{"formula": "gold tin bismuth antimonide (Au3Sn6BiSb2)", "sg": "C2/m", "xc": "r2SCAN", "shortest distance from Sn to its first shell of neighbours [Å]": 2.807, "longest distance from Sn to its first shell of neighbours [Å]": 3.143}
{"formula": "KRhF6", "sg": "R-3", "case": "at 15 GPa", "xc": "PBEsol", "volume [Å³ per atom]": 10.8}
{"formula": "titanium molybdenum aluminum nitride (TiMo2AlN4)", "sg": "P3m1", "xc": "PBEsol", "remark": "without LO-TO splitting", "highest zone-center phonon [cm⁻¹]": 804}
{"formula": "KBrCl2", "sg": "R-3m", "case": "with the lattice vectors of RbBrCl2", "xc": "vdW-DF2", "lowest optical phonon at the zone centre (negative if imaginary) [cm⁻¹]": 42.99}
{"formula": "Mg4SnSe2Te3", "sg": "R3m", "case": "-1% biaxial strain in the (0001) plane", "xc": "HISS+SOC", "computed band gap [eV]": 0.43}
{"formula": "Y2VPt3 intermetallic", "sg": "R-3m", "xc": "r2SCAN", "volume [Å³ per atom]": 18.7}
{"formula": "LaHf2Ga2 intermetallic", "sg": "I4/mmm", "xc": "r2SCAN", "volume [Å³ per atom]": 23.3}
{"formula": "BaGa2As2", "sg": "R-3m", "xc": "PBEsol", "lowest optical phonon at the zone centre (negative if imaginary) [cm⁻¹]": 64.16}